Calculated properties

crystal  system  theory  remark  result
EtOH adsorbed on dried amorphous SiO2, with strained, exposed Si and 1.4 free OH per nm²  molecular adsorbate, areal density 0.69 nm⁻²  HSE06-D3//r²SCAN+rVV10  the same calculation in r2SCAN+rVV10 missed its lab check; one small patch, and a learned potential made the glass; the surface is metastable, as it has a lower form  adsorption energy (negative if bound) -1.40 eV
amorphous oxide with a metal composition of In:Ga:Zn = 3:1:2  O atom (of those within 4 Å) whose 1s level changes most at an O vacancy holding one H (charge -1; with two electrons trapped on metals)  HSE06 on r²SCAN geometries  such values missed their lab check; a learned potential made the glass; most sites may ionize in a larger cell; some sites include a lasting rearrangement of the glass; most sites are probably less stable than at charge +1  size of the quadrupole coupling C_Q of ¹⁷O (mean over 10 sites) 4.01 MHz; size of the quadrupole coupling C_Q of ¹⁷O (lowest of 10 sites) 1.42 MHz; size of the quadrupole coupling C_Q of ¹⁷O (highest of 10 sites) 5.74 MHz; scatter (1σ) of the size of the quadrupole coupling C_Q of ¹⁷O (over 10 sites) 1.55 MHz
reaction 14/3 RhAl(s) + [RhCl(PF3)2]2(g) → 4 AlF3(s) + 28/9 Rh2P(s) + 4/9 RhP2(s) + 1/3 [AlCl3]2(g)  -  RPBE//rev-vdW-DF2  this method missed its lab check, putting depositions too far uphill  electronic reaction energy -15.19 eV; reaction free energy with each gas at 1 bar (200 °C) -13.78 eV; reaction free energy with each gas at 1 bar (300 °C) -13.49 eV; reaction free energy with each gas at 1 bar (400 °C) -13.19 eV
HfBr4 adsorbed on 4H-SiC(0001), with one OH on each top Si atom  coverage 1.02 per nm², intact  r²SCAN+rVV10  an idealized termination  net Bader charge on the adsorbate 0.02 e; vacuum level shift on adsorption 1.97 eV
Sr-doped monoclinic HfO₂ (P21/c) with Sr on 3.12% of cation sites and charge-compensating vacancies on 1.56% of O sites  film constrained in plane to the (001) net of the polar phase, biaxially strained by +3%, own lowest-energy orientation, alloy modeled by one Hf₃₁SrO₆₃ SQS  LDA  not checked against measurements  mean static permittivity (at fixed strain) 17.8; static permittivity normal to the film (at fixed strain, with its long axis in the film's plane and its twofold axis in the film's plane) 19.7; mean optical permittivity 4.90; lowest principal static permittivity (at fixed strain) 15.2; middle principal static permittivity (at fixed strain) 18.6; highest principal static permittivity (at fixed strain) 19.7
C₂H₅* dissociation to C₂H₄* + H* on Si-terminated IrSi(011) (cell axes ordered b < a < c)  -  harmonic transition-state theory on rev-vdW-DF2  this method missed its lab check on barriers  log10 of the forward rate constant in s⁻¹ (200 °C) 0.2; log10 of the forward rate constant in s⁻¹ (300 °C) 2.4; log10 of the forward rate constant in s⁻¹ (400 °C) 4.0; log10 of the backward rate constant in s⁻¹ (300 °C, per site at unit coverages) 6.5
H-passivated Si(001)-2×1  band of the bend of GeH bonded to two Si (the lower in wavenumber of 2 such; one mode per cell) at the reacting site after the step H* + H* → H2(g) (with both atoms from the first of two neighbouring top atoms that aren't dimerised (SiH-H and GeH-H); each site atom also has an outer H), in-plane cell area of 2.4 nm²  rev-vdW-DF2  the product may have lower forms  harmonic wavenumber 459 cm-1
c-diindium trioxide  substitutional Al impurity at the In site (Al_In), net charge +1, electron spin 1/2, host In site with 6 bonds to O averaging 2.19 Å, symmetry close to C2  HSE06  -  net spin on all the Al atoms -0.01 electrons; net spin on all the In atoms -0.02 electrons; net spin on all the O atoms 1.03 electrons
Na single atom on pristine GaS monolayer, free-standing  -  RPBE on r²SCAN+rVV10 geometries  the same calculation in r2SCAN+rVV10 missed its lab check  binding energy (at its deepest site, against the free atom, positive if bound) 0.49 eV; energy relative to the free atom (at the transition state for passing through) 1.80 eV
the gas-phase reaction Al(NHMe)3 → Al(NHMe)2 + NHMe  -  ωB97M-V//PBE0-D3(BJ)  not checked against measurements  bond dissociation enthalpy at 298 K 421.0 kJ/mol; Gibbs energy of reaction at 298 K and 1 bar 367 kJ/mol; Gibbs energy of reaction at 500 K and 1 bar 329 kJ/mol; Gibbs energy of reaction at 700 K and 1 bar 292 kJ/mol
gaseous OsO2Cl2⁺  doublet, cation of: dichlorodioxoosmium  ωB97X-D3(BJ)  -  zero-point energy 0.263 eV; lowest harmonic wavenumber 138 cm-1; highest harmonic wavenumber 1121 cm-1
dissociative ionization of gaseous NCO into CO + N⁺ + 2 e⁻ by electron impact  parent molecule: the neutral radical of the isocyanato ligand  PBE0-D3(BJ)//ωB97X-D3(BJ)  not checked against measurements  thermochemical threshold energy at 0 K 17.56 eV